Q: What does ωB97M-V/SMD//B3LYP-D4 with no outer waters give for the [VF2(OH)(H2O)3]⁺ cation in water (octahedral, S = 1/2)?
A: The Wiberg bond index (WBI) between V and F is 0.72, the V-OH bond order (Wiberg) is 1.21, the V–Ow Wiberg bond index (min) is 0.28 and the maximum V–OH₂ Wiberg bond index is 0.38.

Q: What does ωB97M-V/SMD//B3LYP-D4 with no outer waters give for VF4(H2O)2⁻ (aq) (S = 1 state in an octahedral environment)?
A: The Wiberg bond index (WBI) between V and F is 0.51 and the Wiberg bond index between vanadium and the aqua ligand is 0.22.